DFT results

With PET-OMAD-S (machine-learned potential), we obtain for ZnInGaTe4 (I-4) a θD^el of 192.4 K.
When Pd2Si (P-62m) is measured, the Debye temperature is 337 K (calorimetric, low-temperature specific heat). Calculations on palladium silicide (R-3m) with MACE-MPA-0 (machine-learned potential) yield a θD^el of 319.5 K.
Calculations on Cs2KOBr (P4/mmm) with GGA-PBEsol yield a θD^el of 165.7 K.
Calculations on TiPtPdZn (I-4m2) with GGA-PBEsol yield a θD^el of 336.8 K.
With GGA-PBEsol, we obtain for Ti2S (P-3m1) a θD^el of 457.6 K.
With GGA-PBEsol, we obtain for Be3CdZn2S6 (P3m1) a θD^el of 410.3 K.
With DFT-LDA, we obtain for PbPtWO6 (P312) a θD^el of 295.5 K.
Calculations on SnPb3S8 (R-3) with GGA-PBEsol yield a θD^el of 137.8 K.
Calculations on TiNiGe (P-62m) with GGA-PBEsol yield a θD^el of 479.3 K.
With PET-OMAD-S (machine-learned potential), we obtain for SnSi5C2 (Amm2) a θD^el of 434.5 K.
Calculations on HgSn3S2Te2 (Cm) with PET-OMat-S (machine-learned potential) yield a θD^el of 125.5 K.
With GGA-PBEsol, we obtain for Ba2Au3Si (Pmm2) a θD^el of 162.7 K.
Calculations on PtPd2Al (P4/mmm) with GGA-PBEsol yield a θD^el of 338.9 K.
Calculations on NaPbSeCl (R3m) with GGA-PBEsol yield a θD^el of 183.6 K.
With r²SCAN, we obtain for FeB-type TiSi (Pnma) a θD^el of 667.4 K.
Calculations on VPd2Zn (Fmmm) with PET-OMat-S (machine-learned potential) yield a θD^el of 361.0 K.
With HSE, we obtain for Sc6Zn2CO (Fm-3m) a θD^el of 576.0 K.
Calculations on HfNiRhIn (F-43m) with GGA-PBEsol yield a θD^el of 264.0 K.
Calculations on Lu6As2PSb3 (C2/m) with GGA-PBEsol yield a θD^el of 265.9 K.
With GGA-PBEsol, we obtain for RbKGaF5 (Pmmm) a θD^el of 244.2 K.
Calculations on Co4Pd3Pt (I4/mmm) with EAM (force field) yield a θD^el of 333.3 K.
With HISS+SOC, we obtain for BaSrS2O8 (R-3) a θD^el of 325.6 K.
Calculations on PbGeSeTe (R3m) with GGA-PBEsol yield a θD^el of 210.3 K.
Calculations on BeMgSn2P4 (I-42m) with rVV10 yield a θD^el of 372.0 K.
With GGA-PBEsol, we obtain for CdMg3O4 (Cmmm) a θD^el of 651.2 K.
With vdW-DF2, we obtain for Pb2NH (P-3m1) a θD^el of 126.8 K.
Calculations on AuCuCoSn (P3m1) with HSE yield a θD^el of 185.7 K.
With PET-MAD-S 1.6+D3(BJ) (machine-learned potential), we obtain for Ga4SiGeSe2 (I-4) a θD^el of 300.2 K.
With HSE, we obtain for Ta2PdSi2 (Immm) a θD^el of 426.0 K.
Calculations on InGaB2As4 (Amm2) with GGA-PBEsol yield a θD^el of 376.9 K.
Calculations on HfCoP (P-6m2) with r²SCAN yield a θD^el of 385.8 K.
Calculations on InGa3SbAs3 (Pm) with GGA-PBEsol yield a θD^el of 268.8 K.